DFT results

When Bi4Ag3La3 (I-43d) is calculated with r2SCAN, the r²SCAN bandgap excluding SOC is 0.66 eV.

We ran r2SCAN on GePTe (Pnna) and found that its r²SCAN bandgap excluding SOC is 1.17 eV.

When MoBa3O6 (R-3) is calculated with r2SCAN, the r²SCAN bandgap excluding SOC is 2.78 eV.

We ran r2SCAN on HfSrO3 (R-3) and found that its r²SCAN bandgap excluding SOC is 5.22 eV. As measured, HfSrO3 (cubic perovskite, Pm-3m) has a band gap of 6.1 eV.

We ran r2SCAN on InLiTeS (Cc) and found that its r²SCAN bandgap excluding SOC is 2.00 eV.

When C7H13ClN2O (P-1) is calculated with r2SCAN, the r²SCAN bandgap excluding SOC is 3.27 eV.

We ran r2SCAN on LaPbKBr6 (P-31c) and found that its r²SCAN bandgap excluding SOC is 4.09 eV.

When AgC4O2Br2 (P2_1/c) is calculated with r2SCAN, the r²SCAN bandgap excluding SOC is 2.84 eV.

When Pa2KO5F (P4/mmm) is calculated with r2SCAN, the r²SCAN bandgap excluding SOC is 3.45 eV.

We ran r2SCAN on C5H12N8O8 (I-4) and found that its r²SCAN bandgap excluding SOC is 4.02 eV.

When AuAcAsH (P3m1) is calculated with r2SCAN, the r²SCAN bandgap excluding SOC is 0.15 eV.

We ran r2SCAN on UCa2Na2S6 (C2/m) and found that its r²SCAN bandgap excluding SOC is 1.25 eV.